DFT results

r²SCAN + spin-orbit coupling predicts that orthorhombic Ge4La3Li4 in Immm, no. 71 (r2SCAN structure, axes a < b < c) has a mean Fermi velocity of 4.30 ×10⁵ m/s. LAK predicts that orthorhombic Ca2CdPd2 in Immm, no. 71 (r2SCAN structure, axes a < b < c) has a mean Fermi velocity of 7.85 ×10⁵ m/s. LAK gives orthorhombic HfPtSi in Pnma, no. 62 (r2SCAN structure, axes b < a < c) (remark: its Fermi surface is small, so slight doping could change this greatly) a mean Fermi velocity of 3.89 ×10⁵ m/s. LAK gives hexagonal GePdTi in P-62m, no. 189 (r2SCAN structure) a mean Fermi velocity of 2.57 ×10⁵ m/s. r²SCAN + spin-orbit coupling predicts that Lu4NiGa12 in Im-3m (r2SCAN structure) has a mean Fermi velocity of 6.75 ×10⁵ m/s. HSE06 gives AlN3Ti4 MAX phase (r2SCAN structure) a mean Fermi velocity of 3.95 ×10⁵ m/s. HSE06 predicts that orthorhombic Pt2ScSi in Cmcm, no. 63 (r2SCAN structure, axes a < c < b) has a mean Fermi velocity of 7.71 ×10⁵ m/s. PBEsol gives Y3Cu4Si4 in Immm (r2SCAN structure, axes a < b < c) a mean Fermi velocity of 5.66 ×10⁵ m/s. HSE06 gives hexagonal BaPt in P6_3/mmc, no. 194 (r2SCAN structure) a mean Fermi velocity of 6.17 ×10⁵ m/s. LAK gives orthorhombic CoPW in Pnma, no. 62 (r2SCAN structure, axes b < a < c) a mean Fermi velocity of 3.07 ×10⁵ m/s. r2SCAN gives trigonal Al2Ge2Y in P-3m1, no. 164 (r2SCAN structure) a mean Fermi velocity of 8.45 ×10⁵ m/s. HSE06 gives orthorhombic Ag2BiO3 in Pnna, no. 52 (r2SCAN structure, axes a < b < c) (remark: its Fermi surface is small, so slight doping could change this greatly) a mean Fermi velocity of 4.40 ×10⁵ m/s.